Calculated properties

[PET-OMAD-S (machine-learned potential)] tetragonal GaRhPdTi (I4̄m2): bulk elastic modulus = 180 GPa
[DFT-r2SCAN] rhombohedral SnSr₄Te₅ (R3̄m): volume per atom = 36.8 Å³/atom
[r²SCAN0] trigonal TiSi₂C₃ (P3m1), pressure: 10 GPa: calculated minimum direct band gap = 2.912 eV
[rSCAN] CsCl-type VFe (remark: doubtful): average DOS within approximately ±0.2 eV of the Fermi level = 0.916 states/eV per atom, Fermi-surface average of v_F = 3.673 10⁵ m/s, spin polarization near the Fermi level = 19.72 %, largest on-site spin moment = 2.400 μB [experimental value: ordered moment 1.14 μB (CsCl type, ordered, for Fe, approximate, derived from sublattice moments of 80% ordered sample)]
[AFQMC] K2LiAlH6 (Fm-3m): cohesive energy = 2.474 eV per atom
[revTPSS] orthorhombic Al₃GaSb₃As (Pmm2), +0.75% (100) biaxial strain: ΔE vs. the undeformed cell = 1.117 meV atom⁻¹, ⟨σ_∥⟩ (tension positive) = 0.879 GPa
[GAM] trigonal Al₃Ga₂InN₆ (P3m1): mean electronic dielectric constant ε_∞ = 5.179, static refractive index n(0) averaged over directions = 2.276
[DFT-r2SCAN] orthorhombic VMgKO₄ (Cmcm): directionally averaged hole effective mass (harmonic mean) = 2.100 mₑ
[DFT-HSE06] Ta2Zr2Ru (I4/mmm): calculated energy gap = 0.00 eV
[DFT-PBEsol] rhombohedral CdMg₃STe₃ (R3m), using the Mg₃ZnSTe₃ cell parameters: ε_s = 8.4
[r²SCAN+D3(BJ)-ATM] triclinic Si₃GeS₄Se₄ (P1) (remark: doubtful): directionally averaged hole effective mass (harmonic mean) = 1.070 mₑ
[DFT-r2SCAN] tetragonal TaBa₂S₂Se₂ (I4/mmm): phonon-limited in-plane resistivity ρ_ab at 300 K = 72.41 μΩ-cm, ρ_c (phonon-limited, 300 K) = 149.8 μΩ-cm, e-ph coupling constant = 0.413, electron mean free path (EMFP) at 300 K = 3.990 nm